First-principles data

At the HSE06 level, ordered Sn0.5Ge0.5O2 (I41md) shows a complexity factor of the electrons in HSE06 of 1, an electron mass in HSE06, in the lightest direction of 0.22 mₑ, an electron mass in HSE06, in the heaviest direction of 0.27 mₑ, an assured complexity factor of the electrons in HSE06 of 1, an assured density-of-states mass of the electrons in HSE06 of 0.25 mₑ and a least vertical distance from the electrons' band to the next, near its edge, in HSE06, up to 5 eV of 3.51 eV.